At the DD-PBE0 on HSE06 geometries level, Pd on the Si site (Pd_{Si}) in 4H-SiC (4H polytype, charge +1, spin 1/2, on the hexagonal site of Si, about C3v symmetry, nucleus: Si with 4 C at 1.86 to 1.88 Å, 1.86 Å from the atom with the most spin, mean of 3 alike) shows an integrated spin magnetization in the atom's Voronoi volume of 0.009 electrons. At the DD-PBE0 on HSE06 geometries level, the Zr–Ti complex (Zr_{Hf}–Ti_{Hf}) in m-HfO2 (charge +1, spin 1/2, about C1 symmetry, nucleus: Hf with 7 O at 2.03 to 2.27 Å, 2.27 Å from the atom with the most spin) shows an integrated spin magnetization in the atom's Voronoi volume of -0.010 electrons.